Simulation summary

compound, symmetry, system, method, phonon frequency below which 50% of the heat is carried [1/cm], phonon frequency below which 90% of the heat is carried [1/cm]
RbPSeS2, Immm, at 300 K, r2SCAN+rVV10, 33, 301